We ran r2SCAN on an O atom (bonded to 2 In, 1 Ga and 1 Zn at 1.91 to 2.44 Å) in InGaZnO4 in the amorphous phase (defect-free, quenched sample 7) (remark: such values missed their lab check; a learned potential made the glass) and found that its C_Q(¹⁷O) is -3.54 MHz and its ηQ is 0.47. We ran transition-state theory on rev-vdW-DF2//r²SCAN+rVV10 on the reaction O-H* + Ru(EtCp)(NC4H4) → O-Ru(EtCp)* + pyrrole (Ru(EtCp)(NC4H4) = (ethylcyclopentadienyl)(pyrrolyl)ruthenium) at a full inhibitor layer of acetic acid (bound by AcOH + OH* → C2H3O2* + H2O; 3.4 per nm²) on amorphous SiO2 with 4.1 OH per nm² (1.45 nm² cell, gas at 10 Pa) (remark: not checked against measurements; from a constrained structure, not a true saddle; one patch of a glass that a learned potential made; the slab has a lower form; with estimated vibrations) and found that its Arrhenius activation energy referenced to the adsorbed state at 250 °C is 2.32 eV, its log10[k(250 °C)/s⁻¹] for the adsorbed precursor state reacting is -10.5, its lg(k_rev/s⁻¹), T = 250 °C is 2.0 and its log10 of the fraction of impinging molecules that react at 250 °C is -23.5. When Pb adatom on free-standing graphene with a tetravacancy (one C and its three nearest neighbours removed) is calculated with RPBE on r²SCAN+rVV10 geometries (remark: the same calculation in r2SCAN+rVV10 missed its lab check), the depth of the deepest binding site below the free-atom energy (positive if bound) is 1.40 eV, the saddle-point energy for permeation relative to the free atom is 1.59 eV, the energy change from an adatom on the pristine sheet to the most stable site is -1.43 eV and the energy difference between the penetration transition state and an adatom on the pristine sheet, positive if the transition state is higher is 1.57 eV. When the aqueous cleavage of the Si-N bond of Si(OH)3-NH2 (a cluster model of silicon nitride) by NH2OH (by its O) (3 further explicit waters, etchant at 1 mol/L, associative path) is calculated with LC-ωPBE-D3(BJ)/SMD//B3LYP-D4 (remark: this method missed its lab check; ωB97M-V's Si-N barriers are far below those from measured etch rates), the activation free energy at 25 °C (largest rise from the reactants or any earlier minimum) is 50.9 kJ/mol and the log10(k_Eyring/s⁻¹) per bond at 25 °C with 1 mol/L etchant is 3.9. We ran rev-vdW-DF2 on the band of the torsion of OH bonded to Hf (mixed with the bend of OH bonded to two Hf; the higher in wavenumber of 2 such; one mode per cell) on OH-terminated amorphous HfO2 (6.7 OH nm⁻²) (1.2 nm² cell) (remark: such values missed their lab check in r2SCAN+rVV10; one small patch, and a learned potential made the glass) and found that its harmonic vibrational frequency is 667 cm⁻¹. We ran r²SCAN+rVV10 on Hf(NMe2)4 adsorbed on Ge(100)-(2×1), with one OH and one H on each dimer, and every OH on the same side of the row (coverage 0.78 per nm², intact) (remark: at best metastable, as a reacted form is lower in r2SCAN+rVV10) and found that its deformation energy of the surface is 0.15 eV, its distortion energy of the adsorbate, E_dist,ads is 0.55 eV, its interaction energy of the deformed adsorbate and surface is -1.99 eV and its nonlocal dispersion component of E_ads is -0.68 eV. We ran r2SCAN on a nitrogen vacancy defect (Vac(N)) in beta-Si3N4 (charge +3, on the N site with 3 Si at 1.73 Å) and found that its Si Bader charge averaged over 3 atoms located 2.4 Å from the center of the defect is 2.96 e, its N Bader charge averaged over 5 atoms located 2.8 Å from the center of the defect is -2.30 e, its N Bader charge averaged over 6 atoms located 2.9 Å from the center of the defect is -2.30 e and its Si Bader charge averaged over 2 atoms located 3.4 Å from the center of the defect is 3.09 e. We ran r2SCAN on an H atom (neighbours Ga at 1.55 Å (which has 3 O), In at 2.35 Å (5 O); nearest O at 2.57 and 2.70 Å) at an O vacancy holding one H (charge -1; as H on metal; the missing O was bonded to 2 In and 1 Ga; nearest metals Ga at 1.8 Å, In at 2.2 Å, In at 2.4 Å, Ga at 3.4 Å and Zn at 3.5 Å) in a-InGaZnO (In:Ga:Zn = 3:1:2) (remark: such values missed their lab check, which had only other elements; a learned potential made the glass; it may ionize in a larger cell; metals trap two of the electrons, and in HSE06 such forms are almost never as stable as charge +1) and found that its ²H C_Q is 0.087 MHz and its ηQ is 0.07.